First-principles data

Crystal  Symmetry  Case  Theory  Remark  Result  expt.
SrMg3PbN4  P-1  P1-ordered, unlike-pair fraction 27%  GGA-PBEsol  doubtful: it relaxed to a cell whose proportions differ from the given one's by over 8%  reciprocal of the direction-averaged inverse hole effective mass 0.480 m_0; ΔE relative to the Cm ordered structure (46% unlike pairs) -6.340 meV/atom  -
SrV3O8  P2_1/m  -  GGA-PBEsol  doubtful: the gap is so narrow that the bands may be inverted  electron effective mass m* 1.94 m_0  -
hexagonal Pd2Si  -  -  GGA-PBEsol  -  heat of formation -0.7 eV/atom  formation enthalpy = -240 kJ/mol (298 K)
double perovskite Sr2AlTaO6  Fm-3m  -  r2SCAN0  -  theoretical band-gap energy 6.2 eV  -
PdAu3Ga6  P3m1  at 12 GPa  r²SCAN  -  length of lattice vector a 3.878 Å; unit-cell edge length c 12.81 Å; density ρ 11.10 g/cc; average nearest-neighbor distance 2.518 Å; minimum first-shell distance around Pd 2.463 Å; maximum first-shell bond length around palladium 2.670 Å  -
MgCd2HgSTe3  Pm  -  r2SCAN+rVV10  -  reciprocal of the direction-averaged inverse hole effective mass 0.199 m_0  -
CdZn3S2Se2  Pmm2  -  PET-MAD-S 1.6 (machine-learned potential)  -  mean atomic volume 22 Å³/atom  -
FeIr4Mg3  P4/mmm  -  r2SCAN+rVV10  -  net magnetization 0.5 Bohr magnetons per atom  -
cubic BaTiO3  Pm-3m  at 12 GPa  B3LYP  -  theoretical Eg^dir 3.712 eV  BaTiO3 (Pm-3m) at ambient pressure: band gap = 3.41 eV (thermal gap from high-temperature equilibrium conductivity (above 600 C), conductivity minimum vs PO2)
HfRuGe  P-6m2  cell parameters taken from NbRuGe  GGA-PBEsol  -  DOS within ~0.2 eV of EF 0.731 states/eV per atom; average Fermi velocity 4.455 10⁵ m/s; Hill shear modulus 67.87 GPa; Hill-averaged Young's modulus 186.8 GPa; stiffness matrix element C11 405.5 GPa; stiffness matrix element C12 245.3 GPa  -
CrAuPd6  P4/mmm  -  r2SCAN-L  not the ground state  net magnetization 0.4 Bohr magnetons per atom  -
Zr3TiO8  Cmmm  -  r2SCAN+rVV10  doubtful: it includes the strain energy of another functional's geometry  heat of formation -3.7 eV/atom  -
CePt2Al3  P6/mmm  on the lattice of CeNi2Al3  GGA-PBEsol  -  DOS within ~0.2 eV of EF 0.788 states/eV per atom  -
NaLiV2Se3S  C2/m  +3% biaxial strain in the (001) plane  vdW-DF2  -  theoretical band-gap energy 0.3 eV  -
Hf2Cu2GeSiSb2  P-4m2  -  HSE  -  mean atomic volume 18 Å³/atom  -
Sr2PtH4  I4/mmm  -  GGA-PBEsol  without LO-TO splitting  top zone-centre optical mode 1988 cm^-1  -